| formula | space group | system | method | remark | result | expt. |
|---|---|---|---|---|---|---|
| AsMgP | Pna2₁ | - | WC | doubtful: it includes the strain energy of another functional's geometry | ΔEf -0.29 eV/atom | - |
| Sn7Ge5Si4 | P1 | neutral Si vacancy (next to 1 Si and 3 Sn), 32-atom cell, from the pure elements | r2SCAN meta-GGA | doubtful: it includes the strain energy of another functional's geometry | E_form 1.26 eV | - |
| Ag₂Se₃Sn | Cmc2₁ | - | GGA-PBEsol | doubtful: the gap is so narrow that the bands may be crossed or inverted | calculated direct gap Eg,dir 0.025 eV | - |
| Ca4Sb2S | I-42d | neutral Sb vacancy, 28-atom cell | r2SCAN meta-GGA | - | average outward movement of the atoms coordinating the defect site -0.015 Å; max. displacement of host atoms 0.496 Å | - |
| Au3Sn2Sb | C2/c | - | HSE06 hybrid DFT | - | calculated VBM–CBM gap 0.00 eV | - |
| OSc₂ | I4₁/amd | (100) slab, 10.9 Å film | r2SCAN+D3(BJ)-ATM | - | calculated VBM–CBM gap 0.00 eV | - |
| Al₃Pt | Cmcm | neutral Pt vacancy, 32-atom cell, Al-rich | LAK | doubtful: it includes the strain energy of another functional's geometry | E_form 1.38 eV | - |
| Au₃CaY₂ | P4/mmm | (110) slab, 10.1 Å film | optB88-vdW | - | work function φ 3.46 eV | - |
| CsF₆HgLi | P312 | neutral F self-interstitial, 27-atom cell | r2SCAN meta-GGA | doubtful: the cells may differ in a second way, such as a distortion that only some of them made, so their differences needn't come from the stated change | DOS within ~0.4 eV of EF 0.412 states/eV per atom | - |
| Sc2Ru12P7 | P-6 | - | r2SCAN meta-GGA | - | a-axis lattice constant 9.290 Å; c lattice constant 3.889 Å | - |
| GaMg₂ | P6₃/mmc | (101̄0) slab, 10.8 Å film | PBEsol+D3(BJ) | doubtful: it includes the strain energy of another functional's geometry | surface energy σ 0.96 J m-2 | - |
| Zr2N2Te | P63/mmc | Bi substituting for Te, 1 in 6 | r2SCAN meta-GGA | - | energy of substitution 1.66 eV | - |
| hcp Al | P6₃/mmc | Au at a substitutional site, 1 in 36 | GGA-PBEsol | - | energy of substitution -0.51 eV | - |
| MgO₃Zn₂ | P3̄m1 | (112̄0) slab, 4.5 Å film | r2SCAN meta-GGA | - | CBM depth below vacuum 4.38 eV | - |
| MgTeMoO6 | P21212 | sheet, 1 layer | r2SCAN meta-GGA | - | hole conductivity effective mass (directional harmonic mean) 2.819 m_0 | - |
| Cu₄Ge₂Mn₃ | - | (101̄0)-oriented slab, about 12 Å thick (on the ordered crystal's own axes) | GGA-PBEsol | - | work function φ 4.39 eV | - |
| Co₃ScTi₂ | P4/mmm | - | GGA-PBEsol | without LO-TO splitting | top zone-centre optical mode 299 cm⁻¹ | - |
| As₂La | P2₁/c | (001) slab, 15.2 Å film | MS-B86bl | - | calculated VBM–CBM gap 0.28 eV | - |
| γ-InSe | R3m | Au substituting for In (site 2 of 2), 25% Au | optB88-vdW | - | total spin moment per cell 0.039 μ_B; largest on-site spin moment 0.017 μ_B | - |
| FeTa₂V | Fm3̄m | (110) slab, 10.8 Å film | HSE06 hybrid DFT | - | DOS within ~0.2 eV of EF 0.616 states/eV per atom | - |
| 4Hb-S₂Ta | - | substitutional As impurity at the S site (site 1 of 2), 1 in 24 | r2SCAN+D3(BJ) | - | a-axis lattice constant 3.346 Å; c lattice constant 23.69 Å; mean dopant-site bond length (CN = 3) 2.559 Å; relative change in volume per atom 0.032 % | - |
| Mo₂Se₈VW | P3m1 | substitutional Ta impurity at the Mo site (site 2 of 2), 1 in 6 | r2SCAN+rVV10 | - | DOS within ~0.4 eV of EF 0.201 states/eV per atom; spin polarization near EF -4.62 %; total spin moment per cell 2.965 μ_B; largest on-site spin moment 1.100 μ_B | - |
| BaCoGa₆ | P4/mmm | substitutional Ni impurity at the Co site, 1 in 4 | r2SCAN meta-GGA | - | energy of substitution -0.86 eV | - |
| wolframite-type O₄ScTa | - | substitutional Al impurity at the Ta site, 1 in 4 | WC | - | total spin moment per cell 2 μ_B; largest on-site spin moment 0.719 μ_B | - |
| BeSe₂Zn | Pmn2₁ | (010) slab, 7.6 Å film | GGA-PBEsol | - | VBM depth below vacuum 5.68 eV | - |
| AsIn₄Sb₃ | C2/m | (010) slab, 4.2 Å film | r2SCAN meta-GGA | - | work function φ 4.67 eV | - |
| Pt₂S₁₀Sn₃ | C2/m | 2D slab, 2 layers | HISS | - | CBM depth below vacuum 4.55 eV | - |
| Sc5GeSeS4 | C2/m | - | r2SCAN meta-GGA | - | DOS within ~0.4 eV of EF 0.218 states/eV per atom; Hill shear modulus 56.52 GPa; Hill-averaged Young's modulus 137.4 GPa; enthalpy of mixing ΔH_mix from the C2/m end members Sc₅GeSe₅ and Sc₅GeS₅ 0.046 meV atom⁻¹; Poisson's ratio (Hill) 0.216; longitudinal sound speed in the polycrystalline material 6.445 km s⁻¹ | - |
| CaGe₂Rh₂Sr | P4mm | - | HSE06 hybrid DFT | - | DOS within ~0.4 eV of EF 0.418 states/eV per atom | - |
| Mg₃Rh₄W | I4/mmm | (100) slab, 6.5 Å film | r2SCAN meta-GGA | - | DOS within ~0.2 eV of EF 0.537 states/eV per atom | - |
| monoclinic As₂Zn | - | substitutional Pb impurity at the Zn site (site 2 of 2), 1 in 8 | GW (G0W0 from r2SCAN) | - | calculated largest energy gap near the Fermi level 0.490 eV; calculated energy gap between occupied and unoccupied states 0.490 eV | undoped As2Zn (P21/c): band gap = 0.92 eV |
| GaInPSb | P3m1 | substitutional Sn impurity at the P site, 1 in 9 | r2SCAN meta-GGA | - | energy of substitution 1.50 eV | - |